DFT results

oxygen vacancy (V_O) close to the interface between amorphous HfO2 and amorphous InGaZn4O7 (6.7 Å into the amorphous InGaZn4O7 from interface 1, total charge +1, reaction: H in the O vacancy → the vacancy + H on a nearby anion) was studied in HISS (remark: one path at one site in one model; the products have a lower arrangement; not checked against measurements), where its E_TS − E_FS equals 0.62 eV and its energy difference between final and initial states, E_f − E_i equals 0.64 eV. The reaction [C6H6N]* + Ru(tmm)(CO)3 → [C6H6N]Ru(tmm)(CO)2* + CO (Ru(tmm)(CO)3 = tricarbonyl(trimethylenemethane)ruthenium) at a full inhibitor layer of aniline (bound by aniline → C6H6N* + H*; 1.4 per nm²) on dried a-SiO2 substrate with strained Si exposed at the surface and free OH at 1.4 groups/nm² (1.45 nm² cell, gas at 10 Pa) was studied in transition-state theory on ωB97M-V//r2SCAN+rVV10 (remark: not checked against measurements; an unconfirmed saddle; one patch of a glass that a learned potential made; the slab has a lower form; with estimated vibrations), where its log10 of the forward rate constant from the adsorbed state (s⁻¹) at 250 °C equals -3.5. Within transition-state theory on r2SCAN+rVV10, tris(acetylacetonato)ruthenium adsorbed on amorphous Si3N4 with 4.3 NH2 and 4.3 NH per nm² (2.33 nm² cell) (remark: not checked against measurements; one patch of a glass that a learned potential made; the slab has a lower form) is found to have a molecular desorption activation energy from the local Arrhenius slope at 250 °C of 1.08 eV, a log10 of the desorption prefactor of the molecularly adsorbed species in s⁻¹ at 250 °C of 20.3, a log10 k_des (k_des in s⁻¹) for desorption of the intact molecule at 150 °C of 7.5, a log10 k_des (k_des in s⁻¹) for desorption of the intact molecule at 250 °C of 10.0, a log10 k_des (k_des in s⁻¹) for desorption of the intact molecule at 350 °C of 11.6 and a log10 k_des (k_des in s⁻¹) for desorption of the intact molecule at 450 °C of 12.8. A H–H defect pair (H_i–H_i) in monoclinic HfO2 (No. 14) (charge -1, spin 1/2, about Ci symmetry, nucleus: Hf with 7 O at 2.05 to 2.25 Å, 4.62 Å from the atom with the most spin, mean of 2 alike) was studied in DD-PBE0 on HSE06 geometries (remark: hardly checked against measurements for such a metal; this charge is never the stable one; the orbital term is left out, and may be large; the isotropic part lacks core polarization), where its isotropic hyperfine coupling constant of ¹⁷⁷Hf equals 9.67 MHz and its axial part (A∥ − A_iso)/2 of the ¹⁷⁷Hf hyperfine tensor equals -0.28 MHz.